Computed values

With DFT (PBE), we obtain for MgCu₂TiO₄ (C2/m) a lowest optical phonon at the zone centre (negative if imaginary) of 67.76 cm⁻¹.